Computed values

| Crystal | Space group | Functional | Ionization energy [eV] |
|---|---|---|---|
| Sr2SiSe4(110) surface | Ama2 | r²SCAN+rVV10 | 5.94 |